Computed values

| formula | space group | system | theory | remark | result | observed |
|---|---|---|---|---|---|---|
| (11-20)-oriented CoIr3 surface | R-3m, No. 166 | 5.4 Å thick layer | HSE06 | doubtful: it includes the strain energy of another functional's geometry | E_surf 3.0 J/m2 | - |
| Pd2PtGe4 | P-1, No. 2 | - | PET-OMat-S (machine-learned potential) | - | volume 18 Å³ per atom | - |
| (1 0 0)-oriented LaSeCl surface | Pnma, No. 62 | 7.5 Å thick layer | r2SCAN+SOC | - | valence band maximum below the vacuum level 5.9 eV | - |
| In4GaP5 | I-4m2 | (100) surface, 6.1 Å film | SevenNet-0 (machine-learned potential) | - | E_surf 0.5 J/m2 | - |
| CaSr2BaSe4 | P2/m, No. 10 | - | r2SCAN | - | lattice parameter a 7.710 Å; cell parameter along the b axis 4.452 Å; lattice constant c 7.720 Å | - |
| Cs2LiCrBr6 | P-3m1 | (10-10) surface, 6.4 Å film | HSE06 | - | valence band maximum below the vacuum level 6.3 eV | - |
| V2Si2O7 | C2/m, No. 12 | Si-site In (In_Si), 1 in every 6 substituted | r2SCAN | - | lattice parameter a 6.207 Å; cell parameter along the b axis 8.180 Å; lattice constant c 4.937 Å; ⟨dNN⟩ (dopant site, 4-fold coordination) 2.029 Å; volume change per atom 3.255 % | - |
| W11V5 | P4/mmm, No. 123 | - | HSE06 | - | density of states within about 0.4 eV of the Fermi energy 0.410 states/eV per atom | - |
| (0 1 0)-oriented Ni3Fe2Mn surface | Amm2, No. 38 | 6.9 Å thick layer | PBEsol | - | electron work function 4.5 eV | - |
| MgS | P42/mnm | (101) surface, 10.5 Å film | HSE06 | - | mean nearest-neighbor separation 2.370 Å; film thickness measured between the outermost atomic centers 8.576 Å; shortest interatomic distance 2.319 Å | - |
| ThSi2-type yttrium disilicide | - | Si-site Ag (Ag_Si), Ag doping level: 25% | r2SCAN | - | density of states within about 0.4 eV of the Fermi energy 0.327 states/eV per atom | - |
| zinc telluride (ZnTe) | P42/mnm, No. 136 | (1 0 0) face, 11.1 Å thick layer | bond-order (force field) | - | E_surf 0.5 J/m2 | ZnTe (F-43m): surface energy = 0.56 J/m² ((110) face, fracture energy, fracture experiments) |